| Formula | Space group | Case | Theory | Average distance of 3 C neighbors from the defect's C having the shorter nearest-neighbor C distance [Å] | C–C interatomic distance ranked 4th shortest at the defect [Å] |
|---|---|---|---|---|---|
| 4H-SiC | P63mc | C on Si's site next to C on Si's site, 4H polytype, charge +1, C1 symmetry | RPBE at r²SCAN's lattice | 1.537 | 1.569 |